Ti5Mo (space group P4/mmm) by r²SCAN → CIE 1976 lightness 76, a* (CIELAB colour) 3, CIE b* 0.00, CIELAB chroma 3
Cu5Au6Sb (space group P2/m, no. 10) by r²SCAN → CIE 1976 lightness 85, a* (CIELAB colour) 1, CIE b* 9, CIELAB chroma 9
BaRuAl3 (space group Pm-3m, no. 221) by r²SCAN → CIE 1976 lightness 71, a* (CIELAB colour) -2, CIE b* -4, CIELAB chroma 5
SrAg9Zn3 (space group C2/m, no. 12) by r²SCAN → CIE 1976 lightness 92, a* (CIELAB colour) -1, CIE b* 4, CIELAB chroma 4